Calculated properties

Crystal; Space group; System; Theory; Isotropic hyperfine parameter a for ¹¹B [MHz]; ¹¹B anisotropic hyperfine constant b (A∥ = a + 2b) [MHz]; Nuclear quadrupole coupling constant of ¹¹B [MHz]; Site spin magnetisation (Voronoi-cell integration) [electrons]
h-BN; P63/mmc; O on N's site next to Si on B's site, at the measured lattice, charge +1, spin 1/2, about Cs symmetry, nucleus: B with 3 N at 1.44 to 1.45 Å, 3.21 Å from the atom with the most spin, mean of 2 alike; DD-PBE0 on HSE06 geometries; -1.73; 1.08; 3.72; 0.006